CaAu2GeSe4 (No. 23), negative charge carriers (e⁻)
functional: HSE06 with spin–orbit coupling
(S²σ/τ)_max at T = 300 K: 4.8 ×10¹⁰ W/(m K² s)
(S²σ/τ)_max at T = 600 K: 14 ×10¹⁰ W/(m K² s)
(S²σ/τ)_max at T = 900 K: 24 ×10¹⁰ W/(m K² s)